Simulation summary

* tetragonal FeCu2Al4(101) surface (space group I4/mmm, no. 139), 11.5 Å thick film: PBEsol DOS within ~0.2 eV of E_F 0.450 states/eV per atom